First-principles data

When a complex of a sulfur dopant on a carbon site and a vanadium dopant on a silicon site in 4H-CSi (P6_3mc, hexagonal) (4H polytype, charge 0, spin 3/2, on the quasi-cubic site of C and the quasi-cubic site of Si, about Cs symmetry, nucleus: Si with 4 C at 1.83 to 1.93 Å, 2.71 Å from the atom with the most spin, mean of 2 alike) is calculated with DD-PBE0 on HSE06 geometries (remark: the isotropic part lacks core polarization), the isotropic hyperfine interaction with the ²⁹Si nucleus is -8.90 MHz and the A_dip(²⁹Si) (A∥ = A_iso + 2A_dip) is -0.42 MHz.